With DFT-r2SCAN, we obtain for O at the asymmetric 61.9° grain boundary (1 -5 5)/(-7 -1 1) (Σ17) in bcc Mo (lowest-energy configuration from the search, coverage 1.41 nm⁻²) (remark: not checked against measurements; the solute changed the boundary's structure) an average segregation energy per solute atom, referenced to the solute's most stable site in bulk Mo (negative = bound) of -2.60 eV.